First-principles data

Calculations on C7H8S in #4 with r2SCAN+D3(BJ) yield a directionally averaged hole effective mass (harmonic mean) of 5.228 m₀.
With DFT (r2SCAN), we obtain for BiCl6InLi2 in #148 a directionally averaged hole effective mass (harmonic mean) of 0.760 m₀.